[r2SCAN+rVV10] NaZn4As3 (space group R-3m, No. 166): magnetic moment = 0.00 μB per atom
[r2SCAN] Mn2FeTaO6 (space group R3, No. 146): enthalpy of formation = -2.32 eV per atom
[r2SCAN] Fe2Se3 (iron(III) selenide) (space group C2/m, No. 12): volumetric mass density = 4.45 g/cm³, E_coh per atom = 3.70 eV per atom
[DD-r2SCANH with spin-orbit coupling] Be2GeSiN4 (space group Pm): calculated E_gap = 6.80 eV
[r2SCAN] RbKPd (space group F-43m, No. 216): magnetic moment = 0.00 μB per atom
[r2SCAN+rVV10] K2OsF6 (space group P-3m1): cell volume per atom = 14.3 A^3/atom
[PBE] double perovskite Cs2NaMoCl6: maximum magnetic moment on an individual atom = 2.00 μ_B, magnetisation μ_0M = 0.00 T, energy of the lowest non-ferromagnetic order relative to the ferromagnetic state = -5 meV per magnetic atom
[r2SCAN+D4] anorpiment (As2S3) (space group P-1): magnetic moment = 0.00 μB per atom
[r2SCAN] delafossite LaCuO2 (space group R-3m, No. 166): ion-clamped dielectric constant (r²SCAN) = 4.59
[r2SCAN] U3Fe4Ge4 (space group Immm, No. 71): enthalpy of formation = -0.29 eV per atom
[r2SCAN] ZrHg (space group Pm-3m, No. 221), spin-paired calculation: enthalpy of formation = -0.21 eV per atom
[r2SCAN+U+rVV10] VBr3 (vanadium(III) bromide) (space group R-3c, No. 167): enthalpy of formation = -0.96 eV per atom; vs lab value: VBr3 (R-3): formation enthalpy = -447.9 kJ/mol, or -1.161 eV/atom (298 K)
[r2SCAN+U] Tl3Mo2Cl9 (space group R3m, No. 160): maximum magnetic moment on an individual atom = 2.09 μ_B, magnetisation μ_0M = 0.18 T
[r2SCAN+U] CsSnVF6 (space group Imma, No. 74): enthalpy of formation = -2.91 eV per atom
[r2SCAN+rVV10] SrInAlSe4 (space group Ama2, No. 40): enthalpy of formation = -1.33 eV per atom
[r2SCAN+rVV10] InGaTe2I2 (space group P3m1, No. 156): enthalpy of formation = -0.48 eV per atom